DFT results

Er-doped tetragonal (P42/nmc) HfO₂ with Er on 6.25% of cation sites and compensating vacancies on 1.56% of O sites, clamped to the polar phase's (111) plane at +2% biaxial strain, in its own lowest orientation, one quasi-random Hf30Er2O63 cell by HSE06 on r2SCAN+rVV10 geometries (remark: not checked against measurements; the tetragonal cell is distorted, and is tetragonal only on average; 4f levels left out) => offset of the highest occupied level from that of the polar Pca2_1 film, aligned at the anions -0.04 eV, conduction band minimum relative to that of the polar Pca21 film (aligned at the anions) 0.87 eV
antipolar Pbca phase of Hf₀.₅Zr₀.₅O₂ with Ba substituted on 3.12% of the cation sites and 1.56% of the O sites vacant for charge compensation, clamped to the polar phase's (111) plane at +3% biaxial strain, in its own lowest orientation, one quasi-random Zr16Hf15BaO63 cell by HSE06 on r2SCAN+rVV10 geometries (remark: not checked against measurements) => offset of the highest occupied level from that of the polar Pca2_1 film, aligned at the anions -0.03 eV, conduction band minimum relative to that of the polar Pca21 film (aligned at the anions) -0.03 eV
polar orthorhombic (Pca21) Hf0.5Zr0.5O2 with Lu on 6.25% of the cation sites and compensating vacancies on 1.56% of the O sites, clamped to the polar phase's (111) plane at 0% biaxial strain, in its own lowest orientation, one quasi-random Hf15Zr15Lu2O63 cell by HSE06 on r2SCAN+rVV10 geometries (remark: not checked against measurements) => offset of the highest occupied level from that of the polar Pca2_1 film, aligned at the anions 0.00 eV, conduction band minimum relative to that of the polar Pca21 film (aligned at the anions) 0.00 eV
Ga-doped tetragonal (P42/nmc) ZrO₂ with Ga on 6.25% of cation sites and compensating vacancies on 1.56% of O sites, clamped to the polar phase's (111) plane at -1% biaxial strain, in its own lowest orientation, one quasi-random Zr30Ga2O63 cell by HSE06 on r2SCAN+rVV10 geometries (remark: not checked against measurements; the polar phase is strongly distorted) => offset of the highest occupied level from that of the polar Pca2_1 film, aligned at the anions -0.13 eV, conduction band minimum relative to that of the polar Pca21 film (aligned at the anions) 0.12 eV
Pca2₁ Hf₀.₅Zr₀.₅O₂ with 12.5% Al on cation sites, compensated by vacancies on 3.12% of O sites, clamped to the polar phase's (111) plane at 0% biaxial strain, in its own lowest orientation, one quasi-random Hf14Zr14Al4O62 cell by HSE06 on r2SCAN+rVV10 geometries (remark: not checked against measurements; the polar phase is strongly distorted; a more distorted form of the stress-free polar phase is lower; the best-oriented polar phase is strongly distorted) => offset of the highest occupied level from that of the polar Pca2_1 film, aligned at the anions 0.00 eV, conduction band minimum relative to that of the polar Pca21 film (aligned at the anions) 0.00 eV